Calculated properties

When Au3Pt2Y (No. 44) is calculated with HISS, the volume is 18 Å³/atom.
We ran DFT (r2SCAN) on hafnium germanate (HfGeO4) (No. 119) and found that its hole mass (harmonic mean over directions) is 3.416 m_e.
When AgKSe (No. 129) is calculated with hybrid DFT (HSE06), the lattice constant a is 4.544 Å, the lattice constant c is 7.694 Å, the density is 4.724 g/cm³, the mean distance to the nearest neighbour is 2.990 Å, the shortest distance from Se to its first shell of neighbours is 2.809 Å and the longest distance from Se to its first shell of neighbours is 2.809 Å. Measurements on AgKSe (P4/nmm) find a = 4.52, c = 7.59 Å (PbFCl type, X-ray diffraction) and a density of 4.84 g/cm³ (PbFCl type, X-ray density, X-ray diffraction).
When ordered Mg0.2Hg0.8S (No. 119) is calculated with DFT (r2SCAN), the volume is 25 Å³/atom.
When TiTaSi (No. 69) is calculated with DFT-PBEsol, the resistivity at 300 K is 28 μΩ cm.
We ran DFT-PBEsol on KCs3H4O4 (No. 1) and found that its mean distance from K to its 11 nearest neighbours is 2.981 Å.
When TlIrHfMg (No. 216) is calculated with DFT-PBEsol, the formation energy is -0.2 eV/atom.
We ran DFT (r2SCAN) on Sn2HgMgAs2P2 (No. 5) and found that its density is 5.269 g/cm³, its mean distance to the nearest neighbour is 2.560 Å, its lattice constant a is 8.476 Å, its lattice constant b is 11.78 Å, its lattice constant c is 5.964 Å and its β of the conventional cell is 134.5 °.